DFT results

amorphous phase of In-Ga-Zn-O with 3:2:1 cation stoichiometry, H atom (of a hydroxyl; nearest O at 1.007 and 1.60 Å; its O has Ga at 1.97 Å (which has 5 O), In at 2.22 Å (6 O), In at 2.36 Å (6 O)) at interstitial H (charge -1; as a hydroxyl; nearest metals Ga at 2.4 Å, In at 2.7 Å, Ga at 2.8 Å, Ga at 3.0 Å and Ga at 3.0 Å)
functional: HSE06 on r²SCAN geometries
remark: such values missed their lab check, which had only other elements; a learned potential made the glass; metals trap two of the electrons, and in HSE06 such forms are almost never as stable as charge +1
²H quadrupole coupling C_Q (eQV_zz/h): 0.176 MHz
quadrupolar asymmetry parameter ηQ: 0.10